Calculations on the loss of one F atom from adsorbed CFO to the Co(0001) surface, leaving CO* and F* with r²SCAN+rVV10//rev-vdW-DF2 (remark: not checked against measurements) yield a reaction energy (each species adsorbed separately) of -1.52 eV.

With rev-vdW-DF2, we obtain for the reaction SiCl3OH* → SiCl3* + OH* on Si-terminated tetragonal MoSi2(112) (remark: not checked against measurements) a reaction energy (each species adsorbed separately) of -1.02 eV.

With rev-vdW-DF2//r²SCAN+rVV10, we obtain for the reaction SiH3* + H* → SiH2* + H2(g) (elimination from an adsorbed fragment; the group's H leaves with the other site's H) at two bonded surface atoms (Si-SiH3 and Si-H) on Si(110) surface with its remaining dangling bonds terminated by H (1.25 nm² surface cell) (remark: not checked against measurements; the path's product lies well above the lowest) a reaction energy (to the separated products) of 2.23 eV, a reaction energy (to the adsorbed products, before desorption) of 2.16 eV and a desorption energy of the gaseous product of 0.07 eV.

Calculations on the loss of one N atom from adsorbed CH3C(N)(O)N to the Cu(111) surface, leaving CH3C(O)N* and N* with rev-vdW-DF2 (remark: not checked against measurements) yield a reaction energy (each species adsorbed separately) of -1.16 eV.

Calculations on the reaction O-H* + Hf(NMe2)4 → O-Hf(NMe2)3* + HNMe2 (Hf(NMe2)4 = tetrakis(dimethylamido)hafnium) at a full inhibitor layer of aniline (bound by aniline + OH* → C6H6N* + H2O; 2.7 per nm²) on amorphous MoO3 with 4.1 OH per nm² (a model of molybdenum's native oxide) (1.46 nm² cell) with HSE06-D3(BJ)//r²SCAN+rVV10 (remark: not checked against measurements; one patch of a glass that a learned potential made) yield a reaction energy (from the separated reactants to the adsorbed products) of -3.04 eV.

Calculations on the reaction Ni(tmeda)* → Ni* + tmeda* on Ni(111) (tmeda: tetramethylethylenediamine) with optB88-vdW//rev-vdW-DF2 (remark: this method puts whole depositions too far uphill) yield a reaction energy (each species adsorbed separately) of 0.95 eV.

Calculations on the reaction HfCp(NMe2)3 → Hf(C5H5)(NMe2)2* + NMe2* (HfCp(NMe2)3 = (cyclopentadienyl)tris(dimethylamido)hafnium) on amorphous TiO2 with 4.1 OH/nm² (1.46 nm² supercell) with HSE06-D3(BJ)//r²SCAN+rVV10 (remark: not checked against measurements; one patch of a glass that a learned potential made) yield a reaction energy (from the separated reactants to the adsorbed products) of -2.25 eV.

With optB88-vdW//r²SCAN+rVV10, we obtain for the reaction Mo(NMe2)4 → C8H23MoN4* + H* (by C-H scission; Mo(NMe2)4 = tetrakis(dimethylamido)molybdenum) on clean (001) surface of C54-type TiSi2 (1.57 nm² supercell) (remark: not checked against measurements; other bonds change too; the slab has a lower form) a reaction energy (from the separated reactants to the adsorbed products) of -3.75 eV.

With optB88-vdW//rev-vdW-DF2, we obtain for breakdown of Al(CH3)2 already adsorbed on ruthenium (10-15) into Al(CH3)* and CH3* (remark: this method puts whole depositions too far uphill) a reaction energy (each species adsorbed separately) of -0.49 eV.

Calculations on the reaction [C2H3O2]* + Ru(acac)2(CO)2 → [C2H3O2]Ru(acac)2(CO)* + CO (Ru(acac)2(CO)2 = bis(acetylacetonato)dicarbonylruthenium) at a full inhibitor layer of acetic acid (bound by AcOH + OH* → C2H3O2* + H2O; 3.4 per nm²) on amorphous SiO2 with 4.1 OH/nm² (1.45 nm² supercell) with HSE06-D3(BJ)//r²SCAN+rVV10 (remark: not checked against measurements; one patch of a glass that a learned potential made; the separated products may be too high; the slab has a lower form) yield a reaction energy (from the separated reactants to the separated products) of 0.50 eV.

With rev-vdW-DF2, we obtain for the elementary step CH2CH* + * → C2H2* + H* on NiSi2(111) with Si termination (remark: not checked against measurements) a reaction energy (each species adsorbed separately) of 0.37 eV.

Calculations on the reaction O-H* + Hf(MeCp)2Me(OMe) → O-Hf(MeCp)2Me* + MeOH (Hf(MeCp)2Me(OMe) = methoxo(methyl)bis(methylcyclopentadienyl)hafnium) at a full inhibitor layer of acetic acid (bound by AcOH + OH* → C2H3O2* + H2O; 6.7 per nm²), less one molecule per cell, on amorphous HfO2 with 6.7 OH/nm² (1.19 nm² supercell) with HSE06-D3(BJ)//r²SCAN+rVV10 (remark: not checked against measurements; a surface atom is drawn up, over an unknown barrier; one patch of a glass that a learned potential made) yield a reaction energy (from the separated reactants to the adsorbed products) of 0.28 eV.

With optB88-vdW//rev-vdW-DF2, we obtain for CO* → C* + O* on Rh(111) (remark: not checked against measurements) a reaction energy (each species adsorbed separately) of 1.00 eV.

With RPBE//rev-vdW-DF2, we obtain for the reaction Mo(CH3NCH2)(N(CH3)2)* → Mo(N(CH3)2)* + CH3NCH2* on Mo(321) (remark: this method puts whole depositions too far uphill) a reaction energy (each species adsorbed separately) of -0.06 eV.

Calculations on the reaction Si-N + H2 → Si-H + H-N of one molecule with one Si-N bond in a-Si2N2O (single reaction site picked for a low TS: breaking bond 1.77 Å, first shell of attacked Si 4 N, first shell of leaving N 3 Si, angles to the bond at leaving atom 120° and 132°) with PBE0-D3(BJ) on r²SCAN+rVV10 geometries (remark: the same calculation in r2SCAN+rVV10 missed its lab check on reaction energies; a learned potential made the glass) yield a reaction energy (from the free gas and the empty glass, negative if favourable) of 0.18 eV.

Calculations on the reaction NH2* + BuCCH → C6H9* + NH3 (BuCCH = 1-hexyne) on amorphous Si3N4 with 4.3×10¹⁴ cm⁻² NH2 and 4.3×10¹⁴ cm⁻² NH (1.16 nm² supercell) with optB88-vdW//r²SCAN+rVV10 (remark: not checked against measurements; its edge-sharing tetrahedra may be unusually reactive; one patch of a glass that a learned potential made; the slab has a lower form) yield a reaction energy (from the separated reactants to the adsorbed products) of -0.46 eV, a reaction energy (from the separated reactants to the separated products) of -0.08 eV and a desorption energy of the gaseous product of 0.38 eV.

With rev-vdW-DF2//r²SCAN+rVV10, we obtain for the reaction O-H* + Hf(NMe2)4 → O-Hf(NMe2)3* + HNMe2 (Hf(NMe2)4 = tetrakis(dimethylamido)hafnium) at a full inhibitor layer of acetic acid (bound by AcOH + OH* → C2H3O2* + H2O; 3.4 per nm²) on amorphous WO3, OH coverage 4.1 nm⁻² (native WOx model) (1.46 nm² supercell) (remark: not checked against measurements; may be too low, as electrons probably enter the slab's coarsely sampled conduction band; one patch of a glass that a learned potential made) a reaction energy (from the separated reactants to the adsorbed products) of -1.64 eV and a reaction energy (from the separated reactants to the separated products) of -1.49 eV.

Calculations on the reaction Al(Me-amd)(C2H5)* → Al(C2H5)* + Me-amd* on Al-terminated RuAl(100) (Me-amd: N,N'-dimethylacetamidinate) with rev-vdW-DF2 (remark: this method puts whole depositions too far uphill) yield a reaction energy (each species adsorbed separately) of 0.36 eV.

With r²SCAN+rVV10//rev-vdW-DF2, we obtain for the reaction TiCpCl2* + AlH(CH3)2Cl* → TiHCpCl2* + Al(CH3)2Cl* on Al-terminated γ-TiAl(110) (remark: this method puts whole depositions too far uphill; the energy of spin polarization is rev-vdW-DF2's; a bond is so stretched that an adsorbate may be little more than its pieces; the slab's lower magnetic state isn't used) a reaction energy (each species adsorbed separately) of -0.19 eV.

With r²SCAN+rVV10, we obtain for the reaction ZrCl4 → ZrCl3* + Cl* at a full inhibitor layer of aniline (bound by aniline → C6H6N* + ½ H2; 2.0 per nm²) on clean W(110) (1.48 nm² supercell) (remark: not checked against measurements; other bonds change too; the reference layer relaxed to a lower form) a reaction energy (from the separated reactants to the adsorbed products) of -2.33 eV.

Calculations on Al(acac)I2* → AlI2* + acac* on the Al/Ni-terminated NiAl(110) surface (acac: acetylacetonate) with r²SCAN+rVV10//rev-vdW-DF2 (remark: this method puts whole depositions too far uphill) yield a reaction energy (each species adsorbed separately) of 0.44 eV.

With RPBE//rev-vdW-DF2, we obtain for decomposition of adsorbed Al(CH2CHCH2)I to adsorbed AlI and adsorbed CH2CHCH2 on Al/Ir-terminated IrAl(110) (remark: this method puts whole depositions too far uphill) a reaction energy (each species adsorbed separately) of -0.52 eV.

With rev-vdW-DF2, we obtain for the reaction Ti(CH3)2(Cp)* → Ti(CH3)(Cp)* + CH3* on Al-terminated Al3Ti(110) (remark: this method puts whole depositions too far uphill) a reaction energy (each species adsorbed separately) of -0.08 eV.

With RPBE//rev-vdW-DF2, we obtain for the reaction CH2CC(O)CCHCHC* → CHCC(O)CCHCHC* + H* on Ir(111) (remark: not checked against measurements) a reaction energy (each species adsorbed separately) of -0.11 eV.